Compound, Symmetry, Case, Method, Remark, Result
Sr2HfNiO6, "P4/mmm, No. 123", -0.75% (110) biaxial strain, LDA, -, spin polarization around the Fermi energy -15.38 %; largest local spin magnetic moment μ_spin 0.106 μB
Ge5Si8C, R3m, -, SevenNet-0 (machine-learned potential), without LO-TO splitting, top zone-centre optical mode 541 1/cm
VPt3Se6Te2, "P3m1, No. 156", -, HSE06+D3(BJ), -, largest local spin magnetic moment μ_spin 1.961 μB
RaAs2O6, "P-31m, No. 162", -, r2SCAN, -, formation enthalpy -1.92 eV/atom
U2Pt2Sn, "P4/mbm, No. 127", -, PBEsol, -, density of states within about 0.2 eV of the Fermi energy 2.704 states/eV per atom; spin polarization around the Fermi energy 74.89 %; largest local spin magnetic moment μ_spin 1.625 μB
Na2ThF6, Immm, -, SevenNet-l3i5 (machine-learned potential), -, average volume per atom 15.1 Å^3/atom
Rb2PbHfSe4, "P2/m, No. 10", -, PBEsol, -, formation enthalpy -1.11 eV/atom
pyrochlore Bi2Sn2O7, Fd-3m, +2% uniaxial strain along [110], PET-MAD-S 1.6+D3(BJ) (machine-learned potential), -, average volume per atom 13.6 Å^3/atom